compound; case; theory; remark; result
surface reaction cyclo[C(CH2CH3)CH2CH2CH2CH2CH2](ads) → cyclo[C(CH2CH3)CH2CH2CH2CH2CH](ads) + H(ads) on Mo(111); -; harmonic transition-state theory on optB88-vdW//rev-vdW-DF2; the same calculation in rev-vdW-DF2 missed its lab check on barriers; "decadic logarithm of the forward rate coefficient in s⁻¹ at 200 °C 9.7; decadic logarithm of the forward rate coefficient in s⁻¹ at 300 °C 10.2; decadic logarithm of the forward rate coefficient in s⁻¹ at 400 °C 10.5; log10 of the site-normalized backward rate constant in s⁻¹ at unit coverages, 300 °C 5.8"
the reaction cyclo[C(CH(CH3)2)CH2CH2CH(CH3)CHCH]* → cyclo[C(CH(CH3)2)CH2CH2C(CH3)CHCH]* + H* on Ru(0001); -; harmonic transition-state theory on r²SCAN+rVV10//rev-vdW-DF2; the same calculation in rev-vdW-DF2 missed its lab check on barriers; "decadic logarithm of the forward rate coefficient in s⁻¹ at 200 °C 7.6; decadic logarithm of the forward rate coefficient in s⁻¹ at 300 °C 8.7; decadic logarithm of the forward rate coefficient in s⁻¹ at 400 °C 9.4; log10 of the site-normalized backward rate constant in s⁻¹ at unit coverages, 300 °C 5.6"
Langmuir–Hinshelwood step cyclo[C(C)CHCHCHCH](a) + O(a) → cyclo[C(C)CCHCHCH](a) + OH(a) over Rh(211); -; harmonic transition-state theory on r²SCAN+rVV10//rev-vdW-DF2; "the same calculation in rev-vdW-DF2 missed its lab check on barriers; the slab's lower magnetic state isn't used"; "log10(kf/s⁻¹) at 200 °C, per site at unit coverages -1.1; log10(kf/s⁻¹) at 300 °C, per site at unit coverages 1.4; log10(kf/s⁻¹) at 400 °C, per site at unit coverages 3.1; log10 of the site-normalized backward rate constant in s⁻¹ at unit coverages, 300 °C 0.5"
cyclo[CH(O)CH2CH2CHCHCH2CH2CH]* → cod* + O* on Ir(111); cod: 1,5-cyclooctadiene; harmonic transition-state theory on rev-vdW-DF2; this method missed its lab check on barriers; "decadic logarithm of the forward rate coefficient in s⁻¹ at 200 °C 2.4; decadic logarithm of the forward rate coefficient in s⁻¹ at 300 °C 4.4; decadic logarithm of the forward rate coefficient in s⁻¹ at 400 °C 5.8; log10 of the site-normalized backward rate constant in s⁻¹ at unit coverages, 300 °C 2.0"